Simulation summary

SrNiCuSi [R3m], wavelength: 633, thickness: 10 / PBEsol / chroma C*: 5 / share of sunlight that a flat surface absorbs: 40 % / share of daylight that a film 10 nm thick passes: 42 % / width of the hyperbolic range of photon energy: 0.37 eV
NiSbTe [P3m1], wavelength: 633, thickness: 10 / PBE / chroma C*: 6 / share of sunlight that a flat surface absorbs: 35 % / transmittance of daylight through a film 10 nm thick: 21 % / width of the hyperbolic range of photon energy: 0.00 eV / contrast of the reflectance between polarisations at 633 nm: 4 points
Zr$_{3}$Pt [Pm$\bar{3}$n], wavelength: 633, thickness: 10 / r²SCAN / chroma C*: 1 / share of sunlight that a flat surface absorbs: 33 % / transmittance of daylight through a film 10 nm thick: 14 % / width of the hyperbolic range of photon energy: 0.00 eV / contrast of the reflectance between polarisations at 633 nm: 0 points / mean absorption of a small sphere in water from 400 to 700 nm: 13.1 μm² per μm³
Ti$_{2}$Ga$_{6}$SiC [R$\bar{3}$m], wavelength: 532, thickness: 10 / PBEsol / chroma C*: 3 / share of sunlight that a flat surface absorbs: 17 % / transmittance of daylight through a film 10 nm thick: 10 % / width of the hyperbolic range of photon energy: 0.00 eV / contrast of the reflectance between polarisations at 532 nm: 12 points